At the an optimally tuned hybrid (PBE-based, with a spin-orbit correction) level, Cd3TeO6 in R-3 shows a computed energy difference ΔE_g between the smallest direct and fundamental band gaps using the optimally tuned (OT) hybrid of 0.03 eV. At the an optimally tuned hybrid (PBE-based, with a spin-orbit correction) level, NaBa2SrCdAsS3 in R3m shows a computed energy difference ΔE_g between the smallest direct and fundamental band gaps using the optimally tuned (OT) hybrid of 0.02 eV. According to an optimally tuned hybrid (PBE-based, with a spin-orbit correction), tetragonal Cs4Rb2MgV2PoO8 in I-4, no. 82 has a computed energy difference ΔE_g between the smallest direct and fundamental band gaps using the optimally tuned (OT) hybrid of 0.00 eV. At the an optimally tuned hybrid (PBE-based, with a spin-orbit correction) level, orthorhombic MgZnAl4O8 in Pmma, no. 51 shows a computed energy difference ΔE_g between the smallest direct and fundamental band gaps using the optimally tuned (OT) hybrid of 0.02 eV. At the an optimally tuned hybrid (PBE-based, with a spin-orbit correction) level, orthorhombic Zn2OH(OH) in Pmn21, no. 31 shows a computed energy difference ΔE_g between the smallest direct and fundamental band gaps using the optimally tuned (OT) hybrid of 0.00 eV. According to an optimally tuned hybrid (PBE-based, with a spin-orbit correction), tetragonal Ag2CuPS4 in I-42m, no. 121 has a computed energy difference ΔE_g between the smallest direct and fundamental band gaps using the optimally tuned (OT) hybrid of 0.27 eV. According to an optimally tuned hybrid (PBE-based, with a spin-orbit correction), tetragonal BeGa2SiN4 in I-4, no. 82 has a computed energy difference ΔE_g between the smallest direct and fundamental band gaps using the optimally tuned (OT) hybrid of 0.00 eV. At the an optimally tuned hybrid (PBE-based, with a spin-orbit correction) level, tetragonal LiTlCuInS4 in I-4, no. 82 shows a computed energy difference ΔE_g between the smallest direct and fundamental band gaps using the optimally tuned (OT) hybrid of 0.00 eV. According to an optimally tuned hybrid (PBE-based, with a spin-orbit correction), CsCl-type TlCl has a computed energy difference ΔE_g between the smallest direct and fundamental band gaps using the optimally tuned (OT) hybrid of 0.33 eV. At the an optimally tuned hybrid (PBE-based, with a spin-orbit correction) level, orthorhombic Al3AsP2 in Cmc21, no. 36 shows a computed energy difference ΔE_g between the smallest direct and fundamental band gaps using the optimally tuned (OT) hybrid of 0.31 eV. According to an optimally tuned hybrid (PBE-based, with a spin-orbit correction), MgIn2SiN4 in Pmn21 has a computed energy difference ΔE_g between the smallest direct and fundamental band gaps using the optimally tuned (OT) hybrid of 0.20 eV. At the an optimally tuned hybrid (PBE-based, with a spin-orbit correction) level, orthorhombic SrCaSi in Pnma, no. 62 shows a computed energy difference ΔE_g between the smallest direct and fundamental band gaps using the optimally tuned (OT) hybrid of 0.02 eV.